1. amorphous phase of InGaZnO4 (3 K/ps quench), In atom (bonded to 5 O; 3.61 Å from the defect) at an O vacancy with one H 3.4 Å away (charge -1; as H on metal; the missing O was bonded to 2 Ga and 2 Zn; the metals nearest to the vacant site are Zn at 1.3 Å, Zn at 1.6 Å, Ga at 2.3 Å, In at 2.8 Å and Ga at 3.2 Å): HSE06 on r²SCAN geometries (remark: such values missed their lab check, which had only other elements; a learned potential made the glass; it may ionize in a larger cell; metals trap two of the electrons, and in HSE06 such forms are almost never as stable as charge +1) quadrupole coupling C_Q of ¹¹⁵In 230 MHz
2. amorphous In-Zn oxide (In:Zn = 5:1), In atom (neighbours O at 2.08, 2.13, 2.18 and 2.24 Å; H at 1.80 Å; nearest metal Zn at 3.10 Å; 1.8 Å from the defect) at two interstitial H from a split H2 (charge 0; as one H on metal and a hydroxyl; the metals nearest to either H are In at 1.8 Å, Zn at 2.3 Å, In at 2.6 Å, In at 2.8 Å and In at 3.2 Å): LAK on r²SCAN geometries (remark: such values missed their lab check, which had only other elements; a learned potential made the glass) quadrupole coupling C_Q of ¹¹⁵In 233 MHz, field-gradient asymmetry η 0.60
3. amorphous ternary oxide containing indium and zinc in a mole ratio of 1 to 5, In atom (bonded to 4 O; to 5 O without the defect; 2.42 Å from the defect) at an O vacancy with one H 2.3 Å away (charge -1; as H on metal; the missing O was bonded to 1 In and 4 Zn; the metals nearest to the vacant site are Zn at 1.5 Å, Zn at 1.7 Å, Zn at 2.0 Å, Zn at 2.4 Å and In at 2.4 Å): LAK on r²SCAN geometries (remark: such values missed their lab check, which had only other elements; a learned potential made the glass; it may ionize in a larger cell; metals trap two of the electrons, and in HSE06 such forms are almost never as stable as charge +1) quadrupole coupling C_Q of ¹¹⁵In 147 MHz
4. amorphous oxide with a metal composition of In:Ga:Zn = 10:1:1, In atom (bonded to 6 O; 3.37 Å from the defect) at an O vacancy holding one H (charge +1; as H on metal; the missing O was bonded to 4 In; nearest metals In at 2.1 Å, In at 2.1 Å, In at 2.5 Å, In at 2.9 Å and Zn at 3.7 Å): HSE06 on r²SCAN geometries (remark: such values missed their lab check, which had only other elements; a learned potential made the glass) quadrupole coupling C_Q of ¹¹⁵In -214 MHz
5. amorphous ternary oxide containing indium and gallium in a mole ratio of 2 to 1, In atom (bonded to 5 O at 2.05 to 2.49 Å), quenched structure 6, no defects: HSE06 on r²SCAN geometries (remark: such values missed their lab check, which had only other elements; a learned potential made the glass) quadrupole coupling C_Q of ¹¹⁵In 182 MHz
6. amorphous oxide with a metal composition of In:Ga:Zn = 1:1:4, In atom (bonded to 4 O and 1 H; to 5 O without the defect; 1.90 Å from the defect) at an O vacancy holding one H (charge +1; as H on metal; the missing O was bonded to 2 In and 2 Zn; nearest metals In at 1.9 Å, Zn at 2.0 Å, Zn at 2.2 Å, In at 3.0 Å and Ga at 3.0 Å): HSE06 on r²SCAN geometries (remark: such values missed their lab check, which had only other elements; a learned potential made the glass) quadrupole coupling C_Q of ¹¹⁵In 207 MHz
7. amorphous ternary oxide containing indium and zinc in a mole ratio of 1 to 1, In atom (bonded to 5 O; 2.47 Å from the defect) at an O vacancy holding two H (charge +2; as one H on metal and a hydroxyl; the missing O was bonded to 2 In and 2 Zn; nearest metals Zn at 1.9 Å, In at 2.1 Å, Zn at 2.6 Å, In at 3.0 Å and In at 3.6 Å): DFT-r2SCAN (remark: such values missed their lab check, which had only other elements; a learned potential made the glass) quadrupole coupling C_Q of ¹¹⁵In -146 MHz, field-gradient asymmetry η 0.63
8. amorphous In-Ga-Zn oxide (In:Ga:Zn = 2:3:1), In atom (bonded to 4 O and 2 H; to 6 O without the defect; 1.91 Å from the defect) at an O vacancy holding two H (charge 0; as two H on metals; the missing O was bonded to 1 In and 2 Ga; nearest metals Ga at 2.0 Å, In at 2.1 Å, Ga at 2.5 Å, In at 3.0 Å and Ga at 3.4 Å): HSE06 on r²SCAN geometries (remark: such values missed their lab check, which had only other elements; a learned potential made the glass) quadrupole coupling C_Q of ¹¹⁵In 365 MHz
9. amorphous ternary oxide containing indium and gallium in a mole ratio of 1 to 5, In atom (bonded to 5 O at 2.11 to 2.20 Å), quenched structure 7, no defects: DFT-r2SCAN (remark: such values missed their lab check, which had only other elements; a learned potential made the glass) quadrupole coupling C_Q of ¹¹⁵In 136 MHz, field-gradient asymmetry η 0.40
10. amorphous In2O3, In atom (bonded to 6 O at 2.10 to 2.30 Å), defect-free, quenched sample 5: HSE06 on r²SCAN geometries (remark: such values missed their lab check, which had only other elements; a learned potential made the glass) quadrupole coupling C_Q of ¹¹⁵In 257 MHz
11. amorphous In-Ga-Zn oxide (In:Ga:Zn = 2:1:3), In atom (bonded to 5 O and 1 H; to 6 O without the defect; 2.36 Å from the defect) at an O vacancy holding two H (charge +2; as one H on metal and a hydroxyl; the missing O was bonded to 3 In and 1 Zn; nearest metals In at 2.0 Å, Zn at 2.3 Å, In at 2.4 Å, In at 2.8 Å and Zn at 2.8 Å): HSE06 on r²SCAN geometries (remark: such values missed their lab check, which had only other elements; a learned potential made the glass) quadrupole coupling C_Q of ¹¹⁵In 167 MHz
12. amorphous oxide with a metal composition of In:Ga:Zn = 3:2:1, In atom (bonded to 5 O; 3.67 Å from the defect) at an O vacancy holding one H (charge -1; as H on metal; the missing O was bonded to 4 In; nearest metals In at 1.9 Å, In at 2.1 Å, In at 2.4 Å, In at 2.9 Å and Ga at 3.5 Å): HSE06 on r²SCAN geometries (remark: such values missed their lab check, which had only other elements; a learned potential made the glass; it may ionize in a larger cell; metals trap two of the electrons, and in HSE06 such forms are almost never as stable as charge +1) quadrupole coupling C_Q of ¹¹⁵In 277 MHz
13. amorphous oxide with a metal composition of In:Ga:Zn = 2:1:2, In atom (bonded to 6 O at 2.14 to 2.20 Å), quenched structure 5, no defects: HSE06 on r²SCAN geometries (remark: such values missed their lab check, which had only other elements; a learned potential made the glass) quadrupole coupling C_Q of ¹¹⁵In 30 MHz
14. amorphous oxide with a metal composition of In:Ga:Zn = 1:2:1, In atom (bonded to 5 O at 2.07 to 2.29 Å), quenched structure 8, no defects: DFT-r2SCAN (remark: such values missed their lab check, which had only other elements; a learned potential made the glass) quadrupole coupling C_Q of ¹¹⁵In 372 MHz, field-gradient asymmetry η 0.57
15. amorphous oxide with a metal composition of In:Ga:Zn = 3:1:1, In atom (neighbours O at 2.15, 2.28, 2.29, 2.29 and 2.35 Å; H at 1.73 Å; nearest metal Ga at 3.16 Å; 1.73 Å from the defect) at interstitial H (charge -1; as H on metal; nearest metals In at 1.7 Å, Ga at 2.4 Å, Ga at 2.9 Å, In at 2.9 Å and In at 3.2 Å): DFT-r2SCAN (remark: such values missed their lab check, which had only other elements; a learned potential made the glass; usually not the lowest form at this charge) quadrupole coupling C_Q of ¹¹⁵In -323 MHz, field-gradient asymmetry η 0.20
16. amorphous ternary oxide containing indium and gallium in a mole ratio of 1 to 1, In atom (bonded to 5 O; 2.51 Å from the defect) at interstitial H (charge +1; as a hydroxyl; nearest metals In at 2.5 Å, Ga at 2.5 Å, Ga at 2.7 Å, Ga at 3.1 Å and Ga at 3.1 Å): DFT-r2SCAN (remark: such values missed their lab check, which had only other elements; a learned potential made the glass; includes a lasting rearrangement of the glass) quadrupole coupling C_Q of ¹¹⁵In 91 MHz, field-gradient asymmetry η 0.32